formula  symmetry  case  theory  remark  electron effective mass [m₀]
C<sub>3</sub>H<sub>20</sub>N<sub>4</sub>O<sub>10</sub>  Fmm2  -  r²SCAN+D3(BJ)  -  0.63
NbSe<sub>2</sub>Cl<sub>2</sub>  -  nanosheet, +1% in-plane uniaxial strain perpendicular to the shortest lattice vector  HLE17  -  1.42
Al3SiCP2N  Cm  -  r2SCAN meta-GGA  doubtful: the gap is so narrow that the bands may be inverted  0.24
tetragonal scheelite BVO  -  -  DFT (PBEsol)  -  1.05
C<sub>4</sub>H<sub>4</sub>As<sub>8</sub>  P2<sub>1</sub>/c  -  rVV10  doubtful  0.66
In<sub>4</sub>Hf<sub>2</sub>SiO<sub>12</sub>  P1  -  r2SCAN meta-GGA  -  0.33
CdSnZn2Te4  I-4  -  DFT (PBEsol)  doubtful: the gap is so narrow that the bands may be inverted  0.23
K<sub>2</sub>AgF<sub>3</sub>  P-3m1  -  DFT (PBEsol)  -  0.67
Sb<sub>2</sub>STe<sub>2</sub>  R-3m  -  GAM  doubtful: the gap is so narrow that the bands may be inverted  0.09
Al5NAs2P2  R3m  -  r2SCAN meta-GGA  -  0.20
Bi<sub>2</sub>Si<sub>3</sub>O<sub>9</sub>  P6<sub>3</sub>/m  under uniaxial strain of +1.2% in the [1-100] direction  DFT (PBEsol)  -  0.85
C12H16CdN2S8  C2/m  +1.6% biaxial strain in the (010) plane, other dimensions held  HSE06+D3(BJ)  -  1.79